Within transition-state theory on r²SCAN+rVV10, the reaction Ir(acac)3 → IrC5H7O2* + C5H7O2* + C5H7O2* (in which further bonds part too; Ir(acac)3 = tris(acetylacetonato)iridium) on clean TiN (100) facet (1.78 nm² cell, gas at 10 Pa) (remark: this method missed its lab check on sticking probabilities; a structure isn't fully relaxed; other bonds change too; the adsorbed molecule has a nearly broken bond) is found to have a log10 of the net turnover frequency in s⁻¹ at 150 °C, neglecting competing reactions of 4.1, a log10 of the net turnover frequency in s⁻¹ at 250 °C, neglecting competing reactions of 4.0, a log10 of the net turnover frequency in s⁻¹ at 350 °C, neglecting competing reactions of 4.0 and a log10 of the net turnover frequency in s⁻¹ at 450 °C, neglecting competing reactions of 3.9.